Simulation summary

Compound; Space group; System; Method; Remark; Result
Pt2CoSi3; P21/m; -; WC; -; average DOS within approximately ±0.4 eV of the Fermi level 0.274 states/eV per atom
GeTe2; I-42d; -; LDA; -; mean atomic volume 31 Å³/atom
Al7Ag5Y; C2; Ga atom occupying an Al lattice site (next to 6 Ag, 7 Al and 1 Y), 1 in 14; HSE; -; average DOS within approximately ±0.4 eV of the Fermi level 0.220 states/eV per atom
ZnVO3; Cmcm; -; HSEsol; -; largest local magnetic moment (spin contribution) 0.786 μ_B
scandium aluminate perovskite; Pnma; C atom occupying an O lattice site (site 1 of 2), 8.33% C; r2SCAN+D3(BJ)-ATM; -; "theoretical max. energy gap near EF 1.592 eV; theoretical energy of the lowest unoccupied state relative to the highest occupied state 0.710 eV"
KVCl6; F-43m; (110) surface, 13.6 Å film; r²SCAN; -; electron affinity (EA) 6.6 eV
LuCa4B3O10; Cm; neutral O vacancy (site 5 of 6), 36-atom cell; HSE; -; "mean outward relaxation of the nearest neighbours around the defect -0.140 Å; max. displacement of host atoms 0.148 Å"
CaSiN2; Pna21; O substituting for N (site 1 of 2), 1 in 16; vdW-DF-cx; doubtful: it includes the strain energy of another functional's geometry; substitution energy E_sub -0.7 eV